DFT results

Task: estimate the DFT (r2SCAN) result for TiMoN2 (P63/mmc).
Answer: depth of absorption at 30.4 nm by TDDFT 9.7 nm, depth of absorption at 58.4 nm by TDDFT 4.9 nm, reflectance at 30.4 nm by TDDFT 1.59 % and reflectance at 58.4 nm by TDDFT 26.3 %

Q: What does DFT (r2SCAN) give for CdSnGeAsP (P1) (remark: without spin-orbit coupling)?
A: The calculated band gap is 0.0 eV.

Q: What does r2SCAN+rVV10 give for La<sub>2</sub>S<sub>5</sub>Sn (Pbam)?
A: The shear modulus is 40 GPa and the Young's modulus is 104 GPa.

Q: What does ensemble Monte Carlo (on r2SCAN's valleys corrected by HSE06) give for wurtz-stannite AgCd<sub>2</sub>GaS<sub>4</sub>?
A: The mean velocity of electrons over their first 50 nm at 100 kV/cm is 2.50 10⁷ cm/s and the drift velocity of electrons at 100 kV/cm is 1.39 10⁷ cm/s.

Q: What does DFT (r2SCAN) give for Ag<sub>2</sub>MgSe<sub>3</sub>SiTe (Cm)?
A: The lattice thermal conductivity in its best direction at 300 K by the Boltzmann equation in r2SCAN is 0.89 W/(m K).

Task: estimate the DFT (r2SCAN) result for Co<sub>3</sub>Ga<sub>2</sub>Ge (Cmmm).
Answer: largest atomic moment 0.76 μB, magnetisation 0.32 T, size of the spin polarisation at Fermi level 24 % and lead of parallel spins over the best other order 18 meV per magnetic atom

Q: What does HSE06, on the structure from r2SCAN+rVV10, of the electrons alone, at long wavelengths give for MgGeP2 (I-42d)?
A: The refractive index in HSE06 is 2.821 and the birefringence in HSE06 is 0.083.

Q: What does DFT (r2SCAN) give for Bi<sub>2</sub>Hf<sub>4</sub>Ni (I4/mcm)?
A: The ratio of the second-greatest to the greatest of the three principal plasma energies is 0.84, the share of sunlight that a flat surface absorbs is 47 %, the transmittance of daylight through a film 10 nm thick is 29 %, the plasmonic quality −ε1/ε2 at 633 nm is 0.00, the reflectance at 633 nm is 51 % and the contrast of the reflectance between polarisations at 633 nm is 5 points.

Task: estimate the DFT (r2SCAN) result for Lu2GeO5 (C2/c).
Answer: formation energy -3.1 eV/atom

Task: estimate the DFT-PBEsol result for the (11-20) facet of AlHfTi (P6<sub>3</sub>/mmc).
Answer: surface energy 1.9 J/m2

Q: What does DFT (r2SCAN) give for CdMgO<sub>4</sub>Zn<sub>2</sub> (Pc) (temperature: 300)?
A: The lattice thermal conductivity along c at 300 K by the Boltzmann equation in r2SCAN is 12.65 W/(m K).

Q: What does r2SCAN+rVV10 give for MgRb<sub>2</sub>SnTe<sub>4</sub> (I-42m)?
A: The lattice thermal conductivity along a at 300 K by the Boltzmann equation in r2SCAN is 0.92 W/(m K), the lattice thermal conductivity along b at 300 K by the Boltzmann equation in r2SCAN is 0.92 W/(m K), the lattice thermal conductivity along c at 300 K by the Boltzmann equation in r2SCAN is 1.78 W/(m K), the free path beyond which half of the heat is carried at 300 K by the Boltzmann equation in r2SCAN is 14.7 nm, the mean lattice thermal conductivity with one isotope of each element at 300 K by the Boltzmann equation in r2SCAN is 1.23 W/(m K) and the share of the heat-carrying phonons' scattering that is by four-phonon collisions at 300 K by the Boltzmann equation in r2SCAN is 12.0 %.